hydrolytic cleavage of the indium–oxygen bond of the In2O3 model compound InF2(H2O)-OIn(OH)2(H2O) by H2O in an aqueous medium, 3 further explicit waters, in pure water, hydrolysis; ωB97M-V/SMD//B3LYP-D4 (remark: this method missed its lab check; the metal has fewer neighbors than in many solids, so may react far more easily than its film; the metal may hold too few waters; ωB97M-V's barriers on metals are below measured ones; forms with a further bridge, which can be much lower, were left out); Δ‡G at 25 °C (greatest increase from the reactants or any preceding local minimum) 45.2 kJ mol⁻¹; log10 k (Eyring, per bond, k in s⁻¹, 25 °C, pure water) 4.9
the aqueous cleavage of the Ti-O bond of Ti(OSiH3)2(OH)-OSiH3 (a cluster model of a silicate of Ti) by acid hydrolysis with H3O⁺, 3 further explicit waters, etchant at 1 mol/L, hydrolysis; LC-ωPBE-D3(BJ)/SMD//B3LYP-D4 (remark: this method missed its lab check; the metal has fewer neighbors than in many solids, so may react far more easily than its film; the metal may hold too few waters; ωB97M-V's barriers on metals are below measured ones; forms with a further bridge, which can be much lower, were left out); Δ‡G at 25 °C (greatest increase from the reactants or any preceding local minimum) 53.9 kJ mol⁻¹; log10(k_Eyring/s⁻¹) per bond at 25 °C with 1 mol/L etchant 3.3
the aqueous cleavage of the In-O bond of InF2(H2O)-OIn(OH)2(H2O) (a cluster model of In2O3) by HF with H3O⁺, 3 further explicit waters, etchant at 1 mol/L, its parts already together, a path on which the metal first binds the new group; LC-ωPBE-D3(BJ)/SMD//B3LYP-D4 (remark: this method missed its lab check; the metal has fewer neighbors than in many solids, so may react far more easily than its film; the metal may hold too few waters; ωB97M-V's barriers on metals are below measured ones; forms with a further bridge, which can be much lower, were left out); Δ‡G at 25 °C (greatest increase from the reactants or any preceding local minimum) 53.6 kJ mol⁻¹; common logarithm of the transition-state theory (TST) rate per bond per second with 1 molar pre-associated etchant at 25 °C 3.4
Si–C bond cleavage in the SiC or SiCO cluster model SiF3-CH2CH2SiH3 by OH⁻ in aqueous solution, 3 further explicit waters, etchant at 1 mol/L, an alternative to the lowest path found, associative path; r²SCAN-D4/SMD//B3LYP-D4 (remark: this method missed its lab check; rough, as a constrained structure stands in for a saddle); Δ‡G at 25 °C (greatest increase from the reactants or any preceding local minimum) 130.7 kJ mol⁻¹
cleavage of the Si–O bond by aqueous HF2⁻ in the SiF3-OSi(OH)3 cluster model of SiO2, 6 further explicit waters, etchant at 1 mol/L, associative path; PBE0-D3(BJ)/SMD//B3LYP-D4 (remark: this method missed its lab check); Gibbs free energy barrier at 25 °C (largest rise from the reactants or any preceding minimum, including off-path minima) 27.1 kJ mol⁻¹; log10(k_Eyring/s⁻¹) per bond at 25 °C with 1 mol/L etchant 8.0
Si–N bond cleavage in the silicon oxynitride cluster model Si(OSiH3)(NH2)2-NHSiH3 by H2PO4⁻ in aqueous solution, 3 further explicit waters, etchant at 1 mol/L, associative path; LC-ωPBE-D3(BJ)/SMD//B3LYP-D4 (remark: this method missed its lab check; ωB97M-V's Si-N barriers are far below those from measured etch rates); Δ‡G at 25 °C (greatest increase from the reactants or any preceding local minimum) 34.7 kJ mol⁻¹; log10(k_Eyring/s⁻¹) per bond at 25 °C with 1 mol/L etchant 6.7
cleavage of the Mo–O bond by aqueous HF2⁻ in the MoO2(OH)-OMoO2OH cluster model of MoO3, no further explicit waters, etchant at 1 mol/L, a path on which the metal first binds the new group; r²SCAN-D4/SMD//B3LYP-D4 (remark: this method missed its lab check; another path, with a much lower barrier, may be taken instead; the metal has fewer neighbors than in many solids, so may react far more easily than its film; the metal may hold too few waters; with so few waters the barrier may be far off; ωB97M-V's barriers on metals are below measured ones; forms with a further bridge, which can be much lower, were left out); Δ‡G at 25 °C (greatest increase from the reactants or any preceding local minimum) 12.5 kJ mol⁻¹; log10(k_Eyring/s⁻¹) per bond at 25 °C with 1 mol/L etchant 10.6
aqueous-phase H2O2/HCl oxidation of the Si–Si bond in a SiH(SiH3)(OH)-SiH3 cluster representing silicon, 3 further explicit waters, etchant at 1 mol/L, its parts already together, multistep oxidation; r²SCAN-D4/SMD//B3LYP-D4 (remark: this method missed its lab check); Δ‡G at 25 °C (greatest increase from the reactants or any preceding local minimum) 74.3 kJ mol⁻¹; common logarithm of the transition-state theory (TST) rate per bond per second with 1 molar pre-associated etchant at 25 °C -0.2
Ge wet-etch step modeled by Ge-Ge cleavage of the GeH2(GeH3)-GeH3 cluster with F⁻(aq), 6 further explicit waters, etchant at 1 mol/L, direct path with no adduct; r²SCAN-D4/SMD//B3LYP-D4 (remark: this method missed its lab check; ωB97M-V's barriers for Ge and SiGe are far above those from measured etch rates); Δ‡G at 25 °C (greatest increase from the reactants or any preceding local minimum) 141.9 kJ mol⁻¹; log10(k_Eyring/s⁻¹) per bond at 25 °C with 1 mol/L etchant -12.1
the aqueous cleavage of the Sn-O bond of SnF3-OSn(OH)3 (a cluster model of SnO2) by HCl, 3 further explicit waters, etchant at 1 mol/L, its parts already together, a path on which the metal first binds the new group; ωB97M-V/SMD//B3LYP-D4 (remark: this method missed its lab check; the metal has fewer neighbors than in many solids, so may react far more easily than its film; the metal may hold too few waters; ωB97M-V's barriers on metals are below measured ones; forms with a further bridge, which can be much lower, were left out); Δ‡G at 25 °C (greatest increase from the reactants or any preceding local minimum) 67.1 kJ mol⁻¹; common logarithm of the transition-state theory (TST) rate per bond per second with 1 molar pre-associated etchant at 25 °C 1.0
cleavage of the In–P bond by aqueous OH⁻ in the In(OH)2(H2O)-PH2 cluster model of InP, 2 further explicit waters, etchant at 1 mol/L, hydrolysis; LC-ωPBE-D3(BJ)/SMD//B3LYP-D4 (remark: this method missed its lab check; the metal has fewer neighbors than in many solids, so may react far more easily than its film; the metal may hold too few waters; ωB97M-V's barriers on metals are below measured ones); Δ‡G at 25 °C (greatest increase from the reactants or any preceding local minimum) 109.6 kJ mol⁻¹; log10(k_Eyring/s⁻¹) per bond at 25 °C with 1 mol/L etchant -6.4
aqueous cleavage of the Si-O bond of Si(OH)-O at a corner of the cube Si8O12, whose other corners bear H (a cluster model of SiO2) by HF, 3 further explicit waters, etchant at 1 mol/L, associative path; LC-ωPBE-D3(BJ)/SMD//B3LYP-D4 (remark: this method missed its lab check); Δ‡G at 25 °C (greatest increase from the reactants or any preceding local minimum) 62.9 kJ mol⁻¹; log10(k_Eyring/s⁻¹) per bond at 25 °C with 1 mol/L etchant 1.8
Si-H bond of Si(OSiH3)2(SiH3)-H, a model cluster for native silicon oxide, oxidized by aqueous ClO⁻, 3 further explicit waters, etchant at 1 mol/L, multistep oxidation; PBE0-D3(BJ)/SMD//B3LYP-D4 (remark: this method missed its lab check; only the oxidant's O transfer was searched, and its Cl transfer may be much faster); Δ‡G at 25 °C (greatest increase from the reactants or any preceding local minimum) 57.0 kJ mol⁻¹; log10(k_Eyring/s⁻¹) per bond at 25 °C with 1 mol/L etchant 2.8
the aqueous cleavage of the Ti-N bond of TiF3-NH2 (a cluster model of the oxidised surface of a nitride of Ti) by acid hydrolysis with H3O⁺, 3 further explicit waters, etchant at 1 mol/L, hydrolysis; ωB97M-V/SMD//B3LYP-D4 (remark: this method missed its lab check; the metal has fewer neighbors than in many solids, so may react far more easily than its film; the metal may hold too few waters; ωB97M-V's barriers on metals are below measured ones); Δ‡G at 25 °C (greatest increase from the reactants or any preceding local minimum) 60.5 kJ mol⁻¹; log10(k_Eyring/s⁻¹) per bond at 25 °C with 1 mol/L etchant 2.2
aqueous-phase reaction of HF2⁻ and NH4⁺ with the silicon cluster model SiH2(OH)-SiH3 that breaks the Si–Si bond, 3 further explicit waters, etchant at 1 mol/L, its parts already together, an alternative to the lowest path found, associative path; DLPNO-CCSD(T)/CBS//B3LYP-D4 plus ωB97M-V/SMD solvation (remark: this method missed its lab check); Δ‡G at 25 °C (greatest increase from the reactants or any preceding local minimum) 80.8 kJ mol⁻¹
aqueous oxidation of the Si-Si bond of SiH3-SiH3 (a cluster model of silicon) by H2O2 with HCl, 3 further explicit waters, etchant at 1 mol/L, its parts already together, multistep oxidation; DLPNO-CCSD(T)/CBS//B3LYP-D4 plus ωB97M-V/SMD solvation (remark: this method missed its lab check; the vibrations don't confirm a saddle); Δ‡G at 25 °C (greatest increase from the reactants or any preceding local minimum) 143.4 kJ mol⁻¹; common logarithm of the transition-state theory (TST) rate per bond per second with 1 molar pre-associated etchant at 25 °C -12.3